The neutral V(Ta) defect (11-fold site) in pentatantalum trisilicide (Ta₅Si₃) (Fmmm) (32-atom supercell) was studied in PBEsol, where its mean radial displacement of the defect's first coordination shell (positive outward) equals -0.041 Å and its largest displacement of a host atom equals 0.236 Å. The neutral V(Se) defect (next to 3 In) in a sheet of ordered In₀.₅Ga₀.₅Se (36-atom simulation cell, biaxially strained in-plane by +2%, relative to the pure elements) was studied in PBEsol, where its formation energy equals 2.06 eV. Within LDA, the (112̄0) YNaOS surface (P3m1) (d_slab = 6.4 Å) (remark: doubtful: it includes the strain energy of another functional's geometry) is found to have a surface energy σ of 0.52 J m⁻². Within PET-OMat-S (machine-learned potential), the B(C) defect (site 2 of 2) in Ta₂NbC₃ (C2/m) (1 of 15 replaced) is found to have a ΔE_sub of -0.04 eV.